According to transition-state theory on r²SCAN+rVV10 (no better than guessing on published processes), the initial uptake of tetrakis(dimethylamido)hafnium after the inhibitor (dimethylamino)trimethylsilane (100 Pa; a layer with a one-molecule gap in each cell wherever it stays) on natively oxidised molybdenum (modelled by amorphous MoO3 with 4.1 OH per square nanometre) against amorphous HfO2 with 6.7 OH per square nanometre (10 Pa precursor partial pressure) (remark: this method missed its lab check on sticking probabilities; first steps on ideal surfaces, not a film's selectivity; one patch of a glass that a learned potential made; this approach missed its lab check on selectivity; uptake on HfO2 is rough; uptake on oxidised Mo is rough) has a lg of the uptake rate on surface-oxidised Mo relative to that on HfO2, at 150 °C of 0.0.